Computed values

## Au<sub>2</sub>InGaO<sub>4</sub> (space group P-3m1, No. 164), temperature: 600, bands: hse06, doping: 21
Boltzmann transport at a constant relaxation time (r2SCAN's bands fitted to HSE06's, with spin-orbit coupling) results
maximum n-type power factor at 600 K (τ = 10 fs): 7.7 μW/(cm K²)
peak thermoelectric power factor (PF) for electrons along the most favorable axis at 600 K with a constant relaxation time of 10 fs: 9.0 μW/(cm K²)
thermoelectric power factor (PF) anisotropy ratio, best/worst axis, with electron doping optimized for the best axis (T = 600 K): 1.3
CRTA Seebeck coefficient α at a p-type doping level of 10²¹ cm⁻³ and 600 K: 161 uV/K
hole transport effective mass at 600 K and a carrier density of 10²¹ cm⁻³: 0.81 m0
Fermi surface complexity factor at a hole concentration of 10²¹ cm⁻³ and 600 K: 8.6